Calculated properties

RbSn4P3O12 (F-43c) was studied in PBE, where its formation energy equals -1.96 eV per atom. Within r2SCAN, CuSe (#216) is found to have a density of states within about 0.2 eV of the Fermi level of 0.796 states/eV per atom and a mean Fermi velocity of 5.342 10⁵ m/s.